{"compound": "scandium aluminate", "space_group": "P2₁/m, monoclinic", "method": "r²SCAN", "formation energy [eV/atom]": -3.56}
{"compound": "Pd3Te2", "space_group": "Cmcm", "method": "HSE", "remark": "doubtful: it includes the strain energy of another functional's geometry", "formation energy [eV/atom]": -0.49}
{"compound": "monoclinic double perovskite Sr₂InNbO₆", "method": "HSE", "formation energy [eV/atom]": -2.70}
{"compound": "AgInZrTe₃", "space_group": "P2₁/m, monoclinic", "method": "GGA-PBEsol", "formation energy [eV/atom]": -0.51}
{"compound": "Mg₆SiGe₃", "space_group": "Amm2, orthorhombic", "method": "GGA-PBEsol", "formation energy [eV/atom]": -0.15}
{"compound": "BaSrY₂O₅", "space_group": "Cm, monoclinic", "method": "r²SCAN", "formation energy [eV/atom]": -3.44}
{"compound": "Nb₄RhPt₃", "space_group": "P4/mmm, tetragonal", "method": "GGA-PBEsol", "formation energy [eV/atom]": -0.61}
{"compound": "Au2CuSn4", "space_group": "C2/m", "method": "PET-MAD-S 1.6 (machine-learned potential)", "formation energy [eV/atom]": -0.06}